crystal	space group	functional	remark	result
LuN	Fm-3m	HSE06 + spin-orbit coupling	-	Seebeck coefficient at zero doping and T = 600 K -321 μV/K; Seebeck coefficient at zero doping and T = 900 K -228 μV/K
Al3Mo	C2/m	HSE06 + spin-orbit coupling	-	undoped Seebeck coefficient along the third-best conducting direction at 900 K 63 μV/K
Bi2Se6Sn3	R-3m	r²SCAN + spin-orbit coupling	The undoped crystal's own electrons and holes change the coefficient by 10 μV/K or more up to 10¹⁹ per cm³ at 300 K, up to 10²⁰ at 600 K and up to 10²⁰ at 900 K, and the second set's often at heavier doping and lower temperature too. Those values hang on the overlap, and on giving electrons and holes the same relaxation time. r2SCAN can close a real gap. HSE06 gives these bands a gap of 0.06 eV	intrinsic c-axis thermopower at 300 K 174 μV/K; intrinsic c-axis thermopower at 600 K 198 μV/K; intrinsic c-axis thermopower at 900 K 186 μV/K
Bi2SSe2	R-3m	HSE06 + spin-orbit coupling	-	intrinsic Seebeck coefficient along the a axis at 900 K -74 μV/K